Computed values

harmonic transition-state theory on RPBE//rev-vdW-DF2 gives the dissociation of adsorbed CCHCCHO into adsorbed CCHCCO and H on Ru(10$\bar{1}$1) a log10(k$_f$/s⁻¹) at 200 °C of 8.3, a log10(k$_f$/s⁻¹) at 300 °C of 9.1, a log10(k$_f$/s⁻¹) at 400 °C of 9.7 and a log10 of the reverse rate constant in s⁻¹ at 300 °C, per site at unit coverages of 6.3.